Computed values

Calculations on electrons in MgHgSn2As4 (I-4) with r2SCAN+SOC (remark: The undoped crystal's own electrons and holes change the coefficient by 10 μV/K or more up to 10¹⁸ per cm³ at 600 K and up to 10¹⁸ at 900 K, and the second set's often at heavier doping and lower temperature too. Those values hang on the gap, and on giving electrons and holes the same relaxation time. r2SCAN usually makes a gap too narrow. HSE06 gives these bands a gap of 0.41 eV) yield a Seebeck coefficient at 600 K and a carrier concentration of 1e+18 cm⁻³ of -111 μV K⁻¹ and a Seebeck coefficient at 600 K and a carrier concentration of 1e+19 cm⁻³ of -72 μV K⁻¹.
Calculations on Sc6TeO12 (#148) (at 300 kelvin) with r2SCAN yield a median mean free path of heat-carrying phonons of 57 nm, a v_median of heat-carrying phonons of 4.4 km s⁻¹ and a median lifetime of the phonons responsible for heat conduction of 11 ps.
Calculations on rutile-type MnF2 (at 300 kelvin) with r2SCAN+U yield a cubic anharmonic force as a percentage of the harmonic force at classical thermal displacements of 23, a 100 × τ_4ph⁻¹/τ_total⁻¹ for heat-carrying modes of 16 and a 100 × κ_C/(κ_P + κ_C) of 5.
Calculations on LaCuW2O8 (P-1) with r2SCAN (remark: has imaginary modes; without LO-TO splitting) yield a top zone-centre optical mode of 908 cm-1.